Simulation summary

orthorhombic CN6O (Pnma, orthorhombic), 8 GPa
functional: r2SCAN+D3(BJ)
remark: without LO-TO splitting
highest zone-center phonon: 2321 cm⁻¹

cubic GaCuAgIr (F-43m, cubic)
functional: DFT-PBEsol
remark: without LO-TO splitting
highest zone-center phonon: 196 cm⁻¹

MgAg2SiS4 (I-4)
functional: PET-OMat-S (machine-learned potential)
remark: without LO-TO splitting
highest zone-center phonon: 475 cm⁻¹

monoclinic BeCd2MgSe4 (Pm, monoclinic)
functional: PET-MAD-S 1.6 (machine-learned potential)
remark: without LO-TO splitting
highest zone-center phonon: 470 cm⁻¹